Simulation summary

reaction H2* → 2 H* on Ru(0001) precovered with 2.9 tmm per nm², 1.02 nm² cell, tmm: trimethylenemethane / harmonic transition-state theory on rev-vdW-DF2 (remark: this method missed its lab check on clean surfaces' barriers; an adsorbed state may be short-lived) / log10 of the forward rate constant in s⁻¹ at 200 °C: 13.0 / log10 of the forward rate constant in s⁻¹ at 300 °C: 13.1 / log10 of the forward rate constant in s⁻¹ at 400 °C: 13.1
decomposition of surface-bound NH3 to surface-bound NH2 and H on Mo(110) with 4.5 coadsorbed N(CH3)2 per nm², slab cell with a surface area of 1.12 nm² / harmonic transition-state theory on RPBE//rev-vdW-DF2 (remark: the layer rearranges into a higher form than its reference, and a lower one may exist; the barrier may be too high, as the path starts above the reactants' lowest state; the reactant is unbound in this method, so this means little) / log10 of the forward rate constant in s⁻¹ at 200 °C: 4.2 / log10 of the forward rate constant in s⁻¹ at 300 °C: 5.6 / log10 of the forward rate constant in s⁻¹ at 400 °C: 6.5
decomposition of surface-bound C2H4 to surface-bound CH2CH and H on Rh(111) with 6.0 coadsorbed CH3C per nm², slab cell with a surface area of 1.01 nm² / harmonic transition-state theory on rev-vdW-DF2 (remark: this method missed its lab check on clean surfaces' barriers) / log10 of the forward rate constant in s⁻¹ at 200 °C: 7.7 / log10 of the forward rate constant in s⁻¹ at 300 °C: 8.5 / log10 of the forward rate constant in s⁻¹ at 400 °C: 9.1 / log10 of the reverse reaction rate per site in s⁻¹ at unit coverages and 300 °C: 6.9